Computed values

[vdW-DF-cx] Ni₆AuZn₅ in #10, (001) surface, 6.2 Å film (remark: doubtful: it includes the strain energy of another functional's geometry): specific surface energy = 2.29 J/m²
[HSE06] YPdSn in #189: formation energy = -1.11 eV/atom